{"formula": "(101)-oriented alpha-cristobalite SiO2 with 4.9 Q3 Si-OH surface sites per nm²", "case": "band of the Mo-O stretch of O bonded to Mo (the lower in wavenumber of 2 such; one mode per cell) at the reacting site after the step O-SiMe3* + MoO2Cl2 → O-MoO2Cl* + SiMe3Cl (earlier: SiMe3(NMe2) binds at O-H and loses NMe2 as HNMe2), A_cell = 1.6 nm²", "xc": "PBEsol", "remark": "such values missed their lab check in r2SCAN+rVV10; the product may have lower forms", "harmonic frequency ω [cm⁻¹]": 947}